Computed values

[PBEsol] TiCrCo10 (P1, #1) (remark: doubtful): D_calc = 8.982 g/cm³, mean nearest-neighbour distance = 2.410 Å, unit-cell parameter a = 4.698 Å, lattice constant b = 4.979 Å, lattice constant c = 6.345 Å, Cr–neighbour distance averaged over the 12 closest atoms = 2.475 Å
[r2SCAN] Al3Ga5C6 (Pm, #6): D_calc = 4.971 g/cm³, lattice constant b = 3.365 Å, β angle of the conventional unit cell = 102.8 °, Al–neighbour distance averaged over the 4 closest atoms = 2.060 Å
[r2SCAN] MgIrLiZn (F222, #22): D_calc = 8.457 g/cm³, mean nearest-neighbour distance = 2.679 Å, Zn–neighbour distance averaged over the 12 closest atoms = 2.722 Å, Li–neighbour distance averaged over the 12 closest atoms = 2.722 Å
[r2SCAN] Ca4MgCdP2As2 (Cm, #8): D_calc = 3.424 g/cm³, mean nearest-neighbour distance = 2.726 Å, unit-cell parameter a = 16.04 Å, lattice constant b = 4.231 Å, lattice constant c = 7.273 Å, β angle of the conventional unit cell = 90.21 °
[PBEsol] NdIrInAl2Ga2 (P-4m2): D_calc = 8.029 g/cm³, mean nearest-neighbour distance = 2.692 Å, Ga–neighbour distance averaged over the 3 closest atoms = 2.604 Å, Al–neighbour distance averaged over the 3 closest atoms = 2.570 Å
[r2SCAN] CoRhZnB (P21): D_calc = 9.046 g/cm³, mean nearest-neighbour distance = 2.143 Å, Rh–neighbour distance averaged over the 3 closest atoms = 2.103 Å, Co–neighbour distance averaged over the 3 closest atoms = 2.071 Å
[r2SCAN] HfScAl3 (C2, #5): D_calc = 5.465 g/cm³, mean nearest-neighbour distance = 2.729 Å, unit-cell parameter a = 13.89 Å, lattice constant b = 5.549 Å, lattice constant c = 9.604 Å, β angle of the conventional unit cell = 90.19 °
[r2SCAN] Rh2Ag3AuZn6 (I4mm, #107): D_calc = 10.46 g/cm³, mean nearest-neighbour distance = 2.649 Å, unit-cell parameter a = 4.228 Å, lattice constant c = 19.87 Å, Au–neighbour distance averaged over the 14 closest atoms = 2.905 Å, Ag–neighbour distance averaged over the 14 closest atoms = 2.906 Å
[r2SCAN] RhPd6Pt2 (Immm, #71): D_calc = 14.06 g/cm³, mean nearest-neighbour distance = 2.744 Å, unit-cell parameter a = 3.888 Å, lattice constant b = 8.282 Å, lattice constant c = 8.299 Å, Pt–neighbour distance averaged over the 12 closest atoms = 2.763 Å
[PBEsol] ScTi7Mo2Al6 (C2, #5): D_calc = 4.770 g/cm³, mean nearest-neighbour distance = 2.702 Å, unit-cell parameter a = 6.262 Å, lattice constant b = 13.05 Å, lattice constant c = 6.254 Å, β angle of the conventional unit cell = 90.33 °
[r2SCAN] Mn3FeZn2Al2 (Fmmm, #69): D_calc = 6.319 g/cm³, mean nearest-neighbour distance = 2.652 Å, unit-cell parameter a = 7.490 Å, lattice constant b = 7.511 Å, lattice constant c = 7.573 Å, Fe–neighbour distance averaged over the 12 closest atoms = 2.661 Å
[r2SCAN] Sr2Pd3ZnAlGa3 (Cm): D_calc = 6.584 g/cm³, mean nearest-neighbour distance = 2.706 Å, unit-cell parameter a = 8.772 Å, lattice constant b = 8.822 Å, lattice constant c = 11.27 Å, β angle of the conventional unit cell = 112.9 °
[r2SCAN] Ca3Cu3Ga6Sn2Si (C2, #5): D_calc = 5.628 g/cm³, mean nearest-neighbour distance = 2.639 Å, unit-cell parameter a = 5.960 Å, lattice constant b = 10.92 Å, lattice constant c = 9.467 Å, β angle of the conventional unit cell = 107.7 °
[r2SCAN] Sc8Ir2Cu3AuIn2 (Pm, #6): D_calc = 7.622 g/cm³, mean nearest-neighbour distance = 2.765 Å, unit-cell parameter a = 8.163 Å, lattice constant b = 4.712 Å, lattice constant c = 8.177 Å, β angle of the conventional unit cell = 109.5 °
[r2SCAN] Mo7W2Ir3Pt3Al9 (P1): D_calc = 11.21 g/cm³, mean nearest-neighbour distance = 2.509 Å, unit-cell parameter a = 6.947 Å, lattice constant b = 6.964 Å, lattice constant c = 8.626 Å, Mo–neighbour distance averaged over the 12 closest atoms = 2.825 Å
[r2SCAN] CaLa3InSnGe4 (Pm, #6): D_calc = 6.242 g/cm³, mean nearest-neighbour distance = 2.866 Å, unit-cell parameter a = 7.626 Å, lattice constant b = 4.447 Å, lattice constant c = 7.696 Å, β angle of the conventional unit cell = 91.49 °